Computed values

| crystal | case | method | remark | electronic energy of reaction [eV] | thermodynamic driving force as ΔG of reaction at 200 °C, each gas at 1 bar [eV] | thermodynamic driving force as ΔG of reaction at 300 °C, each gas at 1 bar [eV] | thermodynamic driving force as ΔG of reaction at 400 °C, each gas at 1 bar [eV] |
|---|---|---|---|---|---|---|---|
| reaction 2/3 Ru3(CO)12(g) + 6 SiH2I2(g) → Ru2Si3(s) + 3 SiI4(g) + 8 CO(g) + 6 H2(g) | - | r2SCAN+rVV10//rev-vdW-DF2 | this method missed its lab check, putting depositions too far uphill | 3.36 | -3.28 | -4.52 | -5.76 |
| reaction RuH2(PF3)4(g) + 1/4 (CH3)3CNH2(g) → Ru(s) + 4 PF3(g) + CH4(g) + 1/4 NH3(g) | - | RPBE//rev-vdW-DF2 | this method missed its lab check, putting depositions too far uphill | 0.83 | -2.29 | -2.90 | -3.50 |
| reaction Ni(CH2CHCH2)Cp(g) + SiH4(g) → NiSi(s) + 8/5 CpH(g) + 11/5 H2(g) | - | RPBE//rev-vdW-DF2 | this method missed its lab check, putting depositions too far uphill | -1.17 | -2.26 | -2.46 | -2.67 |
| reaction 1/2 [RhCl3]2(g) + 1/2 B2H6(g) → Rh(s) + BCl3(g) + 3/2 H2(g) | - | optB88-vdW//rev-vdW-DF2 | this method missed its lab check, putting depositions too far uphill | -2.96 | -3.88 | -4.04 | -4.19 |
| deposition of solid Mo from gaseous Mo(PF3)6 and HCHO by Mo(PF3)6 + 18 HCHO → Mo + 18 CO + 6 PH3 + 18 HF, with all other species gaseous | - | optB88-vdW//rev-vdW-DF2 | this method missed its lab check, putting depositions too far uphill | 19.03 | 0.86 | -2.51 | -5.88 |
| reaction CH3CH(CH3)OH(g) → 1/2 C(s) + 1/2 CO2(g) + 2 CH4(g) | - | RPBE//rev-vdW-DF2 | not checked against measurements | -0.94 | -1.99 | -2.18 | -2.36 |
| reaction Ru(C6H6)(chd)(g) + 6 Al(C2H5)3(g) → RuAl6(s) + 2 C6H6(g) + 17/2 C2H4(g) + 19/2 C2H6(g) + 1/2 H2(g) | chd: 1,3-cyclohexadiene | optB88-vdW//rev-vdW-DF2 | this method missed its lab check, putting depositions too far uphill | -2.24 | -10.63 | -12.26 | -13.84 |
| reaction Nb(N(CH3)2)5(g) + Si2Cl6(g) + 1/2 H2(g) → NbSi2(s) + 5 HCN(g) + 5 CH4(g) + 6 HCl(g) | - | RPBE//rev-vdW-DF2 | this method missed its lab check, putting depositions too far uphill | 6.56 | -4.18 | -6.15 | -8.10 |
| reaction Ir(CH2CHCH2)(CO)3(g) + 1/2 H2(g) → Ir(s) + CH3CHCH2(g) + 3 CO(g) | - | optB88-vdW//rev-vdW-DF2 | this method missed its lab check, putting depositions too far uphill | 1.31 | -0.54 | -0.91 | -1.27 |
| reaction Mo((CH3)3CN)2(N(CH3)2)2(g) + Si2Cl6(g) + 4 H2(g) → MoSi2(s) + 2 CH3C(CH2)CH3(g) + 2 CH3NCH2(g) + 6 HCl(g) + 2 NH3(g) | - | optB88-vdW//rev-vdW-DF2 | this method missed its lab check, putting depositions too far uphill | 6.05 | 1.34 | 0.40 | -0.54 |
| reaction Ru(acac)2(CO)2(g) + Al(CH3)3(g) → RuAl(s) + 1/2 CH3CHCHC(CH3)O(g) + 3 CH3CCH(g) + 3/2 HCHO(g) + 2 CO(g) + 2 H2O(g) | acac: acetylacetonate | RPBE//rev-vdW-DF2 | this method missed its lab check, putting depositions too far uphill | 7.04 | 1.43 | 0.37 | -0.68 |
| reaction 2 Co(CH2CHCH2)(CO)3(g) + 1/2 Si2Cl6(g) + 5/2 H2(g) → Co2Si(s) + 3/2 CH3CHCH2(g) + 3/4 C2H4(g) + 6 CO(g) + 3 HCl(g) | - | optB88-vdW//rev-vdW-DF2 | this method missed its lab check, putting depositions too far uphill | 5.41 | 0.70 | -0.23 | -1.14 |
| reaction 10/3 TaSi2(s) + TaCp(CO)4(g) → 2 SiO2(s) + 14/3 SiC(s) + 13/3 TaC(s) + 5/2 H2(g) | - | rev-vdW-DF2 | this method missed its lab check, putting depositions too far uphill | -15.49 | -15.77 | -15.71 | -15.64 |
| reaction Co(iPr-dad)2(g) + 2 SiH2Cl2(g) → CoSi2(s) + 2 CH3CN(g) + 5 C2H2(g) + 2 HCN(g) + 7 H2(g) + 4 HCl(g) | iPr-dad: 1,4-diisopropyl-1,4-diazabutadiene | RPBE//rev-vdW-DF2 | this method missed its lab check, putting depositions too far uphill | 18.03 | 3.85 | 1.39 | -1.09 |
| reaction 3 Rh(CH2CHCH2)3(g) + 4 SiH3CH3(g) → Rh3Si4(s) + 31/3 CH3CHCH2(g) + 7/2 H2(g) | - | RPBE//rev-vdW-DF2 | this method missed its lab check, putting depositions too far uphill | -9.23 | -14.22 | -15.27 | -16.32 |
| reaction Ru(Me-amd)2(CO)2(g) + 2 SiH3Cl(g) → RuSi(s) + 2 CH3NCCH2(g) + SiCl2(g) + 2 HCN(g) + 2 CO(g) + 6 H2(g) | Me-amd: N,N'-dimethylacetamidinate | RPBE//rev-vdW-DF2 | this method missed its lab check, putting depositions too far uphill | 7.41 | -0.46 | -1.84 | -3.22 |
| reaction 1/2 Ir(s) + H2O2(g) → 1/2 IrO2(s) + H2O(g) | - | r2SCAN+rVV10//rev-vdW-DF2 | not checked against measurements | -2.63 | -2.50 | -2.47 | -2.43 |
| reaction 31 Ni(tmeda)Cl2(g) + 6 Si2Cl6(g) + 49 H2(g) → Ni31Si12(s) + 31 tmeda(g) + 98 HCl(g) | tmeda: tetramethylethylenediamine | r2SCAN+rVV10//rev-vdW-DF2 | this method missed its lab check, putting depositions too far uphill | 50.83 | 10.98 | 3.35 | -4.20 |
| reaction 3 Al(CH3CH(CH2)CH3)3(g) + TaCp(CO)4(g) → Al3Ta(s) + CpH(g) + 4 CH3CH(CH3)CH3(g) + 5 CH3C(CH2)CH3(g) + 4 CO(g) | - | rev-vdW-DF2 | this method missed its lab check, putting depositions too far uphill | 3.40 | -4.17 | -5.63 | -7.07 |
| reaction 1/2 [RhCl(PF3)2]2(g) + 3/2 [Al(CH3)2Cl]2(g) + 2 H2(g) → RhAl(s) + 2 Al(CH3)Cl2(g) + 2 PF3(g) + 4 CH4(g) | - | rev-vdW-DF2 | this method missed its lab check, putting depositions too far uphill | -2.66 | -5.32 | -5.89 | -6.43 |
| reaction 9/4 MoSi2(s) + Mo(PF3)6(g) → 11/4 MoP2(s) + 1/2 MoP(s) + 9/2 SiF4(g) | - | optB88-vdW//rev-vdW-DF2 | this method missed its lab check, putting depositions too far uphill | -14.75 | -17.21 | -17.67 | -18.13 |
| the reaction 4 RuSi(s) + Ru(Me-amd)2(CO)2(g) → Si3N4(s) + SiO2(s) + 5 Ru(s) + 11/2 C(s) + 9/2 CH4(g) | Me-amd: N,N'-dimethylacetamidinate | rev-vdW-DF2 | this method missed its lab check, putting depositions too far uphill | -11.86 | -13.15 | -13.35 | -13.54 |
| reaction 3 Ni(iPr-dad)2(g) + 1/2 [AlCl3]2(g) → Ni3Al(s) + 6 CH3CCH(g) + 9 C2H2(g) + 12 HCN(g) + 39/2 H2(g) + 3 HCl(g) | iPr-dad: 1,4-diisopropyl-1,4-diazabutadiene | rev-vdW-DF2 | this method missed its lab check, putting depositions too far uphill | 62.70 | 22.28 | 15.30 | 8.28 |
| reaction Ti(CH3CH(CH3)O)4(g) + 3/2 [AlI3]2(g) + 5/2 H2(g) → Al3Ti(s) + 4 CH3C(CH3)O(g) + 9 HI(g) | - | r2SCAN+rVV10//rev-vdW-DF2 | this method missed its lab check, putting depositions too far uphill | 16.30 | 9.43 | 8.21 | 7.00 |